DFT results

Al2CuAsSe2 (I-4m2, tetragonal) was studied in r2SCAN, where its avg. on-site spring constant k of Cu equals 62 N/m, its avg. on-site spring constant k of Al equals 162 N/m, its avg. on-site spring constant k of As equals 188 N/m and its avg. on-site spring constant k of Se equals 144 N/m.